amorphous InGaZnO4 cooled from the melt at 3 K/ps, In atom (bonded to 6 O at 2.11 to 2.30 Å), pristine, quenched model 7 by DFT (r2SCAN) (remark: such values missed their lab check, which had only other elements; a learned potential made the glass; the sign means little, as η is near 1) → ¹¹⁵In NQCC (C_Q) -193 MHz, ηQ 0.98